Simulation summary

At the r2SCAN+D3(BJ) level, RbBaCl$_3$ (R$\bar{3}$) (lattice parameters set to RbPbCl$_3$ values) shows a calculated VBM–CBM gap of 6.00 eV. According to HSE12s, Zr2IrCo (R-3m) (on the lattice of Ti2IrCo) has a calculated VBM–CBM gap of 0.00 eV. According to HSE06 hybrid DFT, HfO (P$\bar{6}$2m) (-3% axial strain along [11$\bar{2}$0] at fixed cross-section) has a calculated VBM–CBM gap of 0.46 eV. According to PBEsol+D3(BJ), ordered Ba$_{1.5}$Ca$_{0.5}$Ag$_2$SeTeF$_2$ (I4mm) (+0.8% isotropic strain within the (001) plane) has a calculated VBM–CBM gap of 1.06 eV.